A hydroxyl's O at interstitial H (charge -1; with two electrons trapped on metals) in amorphous In-Ga-Zn oxide (In:Ga:Zn = 1:1:4) was studied in LAK on r2SCAN geometries (remark: such values missed their lab check; a learned potential made the glass; most sites may ionize in a larger cell; some sites aren't minima in HSE06; some sites include a lasting rearrangement of the glass; most sites are probably less stable than at charge +1), where its absolute value of C_Q(¹⁷O), averaged over 26 sites equals 5.54 MHz, its ¹⁷O NMR quadrupolar coupling magnitude abs(C_Q), lowest of 26 sites equals 2.90 MHz, its largest absolute ¹⁷O quadrupole coupling constant C_Q among 26 sites equals 8.04 MHz, its 1σ width of the distribution of oxygen-17 quadrupolar coupling (C_Q) magnitudes over 26 sites equals 1.25 MHz, its mean abs(C_Q) of ¹⁷O bonded to 1 Ga and 2 Zn (5 sites) equals 5.39 MHz and its mean abs(C_Q) of ¹⁷O bonded to 1 In and 1 Zn (3 sites) equals 6.23 MHz.
A hydroxyl's O at interstitial H (charge -1; with two electrons trapped on metals) in amorphous InGaZnO_x (In/Ga/Zn molar ratio 2/1/1) was studied in HSE06 on r2SCAN geometries (remark: such values missed their lab check; a learned potential made the glass; most sites may ionize in a larger cell; some sites aren't minima in HSE06; most sites include a lasting rearrangement of the glass; most sites are probably less stable than at charge +1), where its absolute value of C_Q(¹⁷O), averaged over 33 sites equals 5.37 MHz, its ¹⁷O NMR quadrupolar coupling magnitude abs(C_Q), lowest of 33 sites equals 2.08 MHz, its largest absolute ¹⁷O quadrupole coupling constant C_Q among 33 sites equals 7.15 MHz, its 1σ width of the distribution of oxygen-17 quadrupolar coupling (C_Q) magnitudes over 33 sites equals 1.06 MHz and its mean abs(C_Q) of ¹⁷O bonded to 2 In and 1 Zn (6 sites) equals 5.57 MHz.
A hydroxyl's O at interstitial H (charge +1) in amorphous InGaZnO4 generated with a cooling rate of 3 K/ps was studied in r2SCAN (remark: such values missed their lab check; a learned potential made the glass; some sites include a lasting rearrangement of the glass), where its mean abs(C_Q) of ¹⁷O bonded to 1 In and 1 Ga (4 sites) equals 5.38 MHz.
Within r2SCAN, the O atom (of those within 4 Å) whose 1s level changes most at an O vacancy (charge +2) in amorphous InGaZnO_x (In/Ga/Zn molar ratio 1/2/1) (remark: such values missed their lab check; a learned potential made the glass; some sites aren't minima in HSE06; some sites include a lasting rearrangement of the glass) is found to have a magnitude of the ¹⁷O quadrupole coupling constant C_Q (e²qQ/h), mean of 3 sites bonded to 3 Ga of 5.76 MHz, a mean abs(C_Q) of ¹⁷O bonded to 2 In and 1 Ga (3 sites) of 5.07 MHz, a mean abs(C_Q) of ¹⁷O bonded to 1 In and 2 Ga (3 sites) of 5.12 MHz and a ¹⁷O NQCC magnitude abs(C_Q), averaged over the 4 sites where it is bonded to 1 In, 2 Ga and 1 Zn of 3.43 MHz.